Calculated properties

When a neutral H interstitial in cubic K2SiF6 (Fm-3m) (36-atom cell) is calculated with GGA-PBEsol, the largest displacement magnitude among host-lattice atoms is 0.006 Å.
When a free-standing 2D crystal of ZrSSe (P3m1, trigonal) (3L) is calculated with PBE+D3(BJ), the electron effective mass m* is 0.43 m0.
We ran GGA-PBEsol on a substitutional Mg impurity at the Li site in LiNbO3-type LiTaO3 (1/8 substitution) and found that its energy of substitution is 0.34 eV.
We ran SevenNet-0 (machine-learned potential) on FeCo5 (Cm, monoclinic) and found that its average volume per atom is 11.0 Å³ per atom.